At the r2SCAN level, monoclinic BaAs2P (space group #12) shows an enthalpy of formation of -0.77 eV per atom.
According to r2SCAN+rVV10, tetragonal Y5BSe4 (space group #87) has an enthalpy of formation of -1.81 eV per atom.
At the r2SCAN+rVV10 level, tetragonal Ta5Ge3 (space group #140) shows an enthalpy of formation of -0.44 eV per atom.
At the LDA level, Cu7Ag2 (space group I4/mmm) shows an enthalpy of formation of 0.05 eV per atom.